Simulation summary

AlBa2GaPd6 [R-3m] by r²SCAN → plasmonic quality factor −ε1/ε2 at 633 nm 0.12, opaque-surface solar absorptance α_sol 42 %, visible transmittance T_vis at a film thickness of 10 nm 28 %, spectral width of the hyperbolic regime 0.00 eV, avg. Im ε_inter for λ from 800 to 2500 nm 43
HO5PrS [P2_1/c] by r²SCAN (remark: 4f levels left out) → calculated E_gap 6.15 eV
Tl2NiVF6 [Fm-3m] by HSE06 → calculated direct gap Eg^dir 2.71 eV, calculated SOC-corrected band gap 2.46 eV
CoHf2Mn [P4/mmm] by r²SCAN → formation enthalpy -0.18 eV per atom
Mo4Zr [I4/m] by r²SCAN → volume 16.7 Å³/atom
FeCo2RhN [P4/mmm] by r²SCAN → avg. Im ε_inter for λ from 800 to 2500 nm 33
BaCoGe2Rh [I-4m2] by r²SCAN → volume 20.6 Å³/atom
IrLaSn2 [Cmcm] by r²SCAN (remark: metallic, and in good metals electrons carry most of the heat) → bulk-to-shear modulus ratio 2.58, longitudinal sound velocity 3.80 km/s, transverse speed of sound 1.92 km/s, average speed of sound 2.15 km/s, Debye temperature θD 223 K, minimum lattice thermal conductivity 0.51 W/mK
LaAuSb [P3m1] by r2SCAN+rVV10 → magnitude of CQ(Sb) 145 MHz, position of the highest-frequency peak in the antimony NQR spectrum 43.6 MHz
Ag9Ca2In [R-3m] by r²SCAN → Ca-3d N(EF) per eV per Ca atom 0.33, Ag-4d N(EF) per eV per Ag atom 0.037, In-5s N(EF) per eV per In atom 0.099, In-5p N(EF) per eV per In atom 0.73
zinc indate (ZnIn2O4) [Pnma] by r2SCAN shifted to the HSE06 gap → refractive index at 589 nm for light polarized along a 2.07, real part of the refractive index for E ∥ b at 589 nm 2.03, index of refraction along c at a wavelength of 589 nm 2.06
Ga2InS6Sn [C2/c] by r²SCAN → density of states at the Fermi energy including spin-orbit interaction 0.22 per eV per atom